{"compound": "CsTlZn2Sb2", "space_group": "P-3m1", "system": "(11-20) surface, 6.8 Å film", "method": "HSE06 hybrid DFT", "mean NN distance [Å]": 2.886, "z_max − z_min of the slab's atomic positions [Å]": 5.623, "separation of the closest pair of atoms [Å]": 2.511}
{"compound": "Ag4Zn5", "system": "thin (100)-oriented layer, parent-cubic {110} orientation, thickness of about 8 Å, with replacement of the outermost silver by copper", "method": "DFT (PBEsol)", "mean NN distance [Å]": 2.615, "thickness between the outermost atoms [Å]": 6.488, "substituent–host NN distance in the slab [Å]": 2.623}
{"compound": "Ti4SnPN2", "space_group": "P-6m2, hexagonal", "system": "(11-20) face, d_slab = 7.8 Å", "method": "r2SCAN meta-GGA", "mean NN distance [Å]": 2.181, "z_max − z_min of the slab's atomic positions [Å]": 6.865, "separation of the closest pair of atoms [Å]": 1.957}
{"compound": "Ti2Pt3Se10", "space_group": "C2/m, monoclinic", "system": "2D slab, 1L", "method": "r2SCAN+D3(BJ)", "mean NN distance [Å]": 2.512, "thickness between the outermost atoms [Å]": 3.184, "lattice parameter a [Å]": 3.645, "lattice constant b [Å]": 30.90}
{"compound": "MgTaPt2", "space_group": "P4/mmm, tetragonal", "system": "(110) face, d_slab = 6.1 Å", "method": "r2SCAN meta-GGA", "mean NN distance [Å]": 2.750, "z_max − z_min of the slab's atomic positions [Å]": 4.665, "separation of the closest pair of atoms [Å]": 2.702}
{"compound": "ordered Cd0.2Hg0.4Zn0.4Se", "space_group": "Imm2, orthorhombic", "system": "(010) face, d_slab = 8.3 Å", "method": "HSE06 hybrid DFT", "mean NN distance [Å]": 2.511, "z_max − z_min of the slab's atomic positions [Å]": 7.028, "separation of the closest pair of atoms [Å]": 2.411}
{"compound": "Hf3Pt2PdZnIn2", "space_group": "Amm2, orthorhombic", "system": "(010) face, d_slab = 6.4 Å", "method": "r2SCAN meta-GGA", "mean NN distance [Å]": 2.676, "z_max − z_min of the slab's atomic positions [Å]": 4.482, "separation of the closest pair of atoms [Å]": 2.586}
{"compound": "Ti6Al2O", "space_group": "P-3m1, trigonal", "system": "(0001) face, d_slab = 9.3 Å", "method": "r2SCAN meta-GGA", "mean NN distance [Å]": 2.250, "z_max − z_min of the slab's atomic positions [Å]": 7.201, "separation of the closest pair of atoms [Å]": 2.072}
{"compound": "ZrNiCuSi2", "space_group": "I-4m2, tetragonal", "system": "(100) face, d_slab = 3.7 Å", "method": "r2SCAN meta-GGA", "mean NN distance [Å]": 2.340, "z_max − z_min of the slab's atomic positions [Å]": 3.245, "separation of the closest pair of atoms [Å]": 2.196}
{"compound": "MgS", "space_group": "P42/mnm, tetragonal", "system": "(100) face, d_slab = 10.2 Å", "method": "HSE06 hybrid DFT", "mean NN distance [Å]": 2.350, "z_max − z_min of the slab's atomic positions [Å]": 6.906, "separation of the closest pair of atoms [Å]": 2.312}
{"compound": "chalcopyrite In0.5Ga0.5Sb", "system": "(110) face, d_slab = 11.2 Å", "method": "HSE06 hybrid DFT", "mean NN distance [Å]": 2.695, "z_max − z_min of the slab's atomic positions [Å]": 9.723, "separation of the closest pair of atoms [Å]": 2.629}
{"compound": "SnPtGe", "space_group": "F-43m, cubic", "system": "(110) face, d_slab = 11.0 Å", "method": "r2SCAN meta-GGA", "mean NN distance [Å]": 2.638, "z_max − z_min of the slab's atomic positions [Å]": 9.232, "separation of the closest pair of atoms [Å]": 2.480}
{"compound": "BaLaNiRuO6", "space_group": "I-4", "system": "(100) surface, 8.3 Å film", "method": "HSE06 hybrid DFT", "mean NN distance [Å]": 2.017, "z_max − z_min of the slab's atomic positions [Å]": 7.614, "separation of the closest pair of atoms [Å]": 1.831}
{"compound": "MgSc2SnO6", "space_group": "P-3m1, trigonal", "system": "(10-10) face, d_slab = 11.6 Å", "method": "HSE06 hybrid DFT", "mean NN distance [Å]": 1.980, "z_max − z_min of the slab's atomic positions [Å]": 10.44, "separation of the closest pair of atoms [Å]": 1.822}
{"compound": "Cs2RuCl6", "space_group": "Fm-3m, cubic", "system": "(110) face, d_slab = 3.6 Å", "method": "r2SCAN meta-GGA", "mean NN distance [Å]": 2.593, "z_max − z_min of the slab's atomic positions [Å]": 3.329, "separation of the closest pair of atoms [Å]": 2.342}
{"compound": "InAl2N3", "space_group": "Cc, monoclinic", "system": "(010) face, d_slab = 9.7 Å", "method": "HSE06 hybrid DFT", "mean NN distance [Å]": 1.887, "z_max − z_min of the slab's atomic positions [Å]": 8.054, "separation of the closest pair of atoms [Å]": 1.775}
{"compound": "Ni3CuSn3", "space_group": "Cm, monoclinic", "system": "(010) face, d_slab = 6.1 Å", "method": "r2SCAN meta-GGA", "mean NN distance [Å]": 2.463, "z_max − z_min of the slab's atomic positions [Å]": 4.372, "separation of the closest pair of atoms [Å]": 2.364}
{"compound": "FrLi2As", "space_group": "Pmmn, orthorhombic", "system": "(010) face, d_slab = 7.0 Å", "method": "HSE06 hybrid DFT", "mean NN distance [Å]": 2.756, "z_max − z_min of the slab's atomic positions [Å]": 5.763, "separation of the closest pair of atoms [Å]": 2.514}
{"compound": "Rh5Cu", "space_group": "P4/mmm, tetragonal", "system": "(101) face, d_slab = 5.2 Å", "method": "r2SCAN meta-GGA", "mean NN distance [Å]": 2.547, "z_max − z_min of the slab's atomic positions [Å]": 4.162, "separation of the closest pair of atoms [Å]": 2.517}
{"compound": "CrRh2Co", "space_group": "I4/mmm, tetragonal", "system": "(100) face, d_slab = 3.7 Å", "method": "r2SCAN meta-GGA", "mean NN distance [Å]": 2.511, "z_max − z_min of the slab's atomic positions [Å]": 2.311, "separation of the closest pair of atoms [Å]": 2.487}
{"compound": "Zr10Ga6N", "space_group": "P-31m", "system": "(11-20) surface, 8.1 Å film", "method": "r2SCAN meta-GGA", "mean NN distance [Å]": 2.560, "z_max − z_min of the slab's atomic positions [Å]": 7.120, "separation of the closest pair of atoms [Å]": 2.224}
{"compound": "Ag2Zn3Ga2", "space_group": "C2/m, monoclinic", "system": "(001) face, d_slab = 19.6 Å", "method": "r2SCAN meta-GGA", "mean NN distance [Å]": 2.658, "z_max − z_min of the slab's atomic positions [Å]": 18.72, "separation of the closest pair of atoms [Å]": 2.641}
{"compound": "PbSnSSe", "space_group": "R3m, rhombohedral", "system": "(11-20) face, d_slab = 6.3 Å", "method": "HSE06 hybrid DFT", "mean NN distance [Å]": 2.636, "z_max − z_min of the slab's atomic positions [Å]": 4.117, "separation of the closest pair of atoms [Å]": 2.396}
{"compound": "TiPdNiSn", "space_group": "F-43m, cubic", "system": "(110) face, d_slab = 8.8 Å", "method": "r2SCAN meta-GGA", "mean NN distance [Å]": 2.574, "z_max − z_min of the slab's atomic positions [Å]": 7.163, "separation of the closest pair of atoms [Å]": 2.513}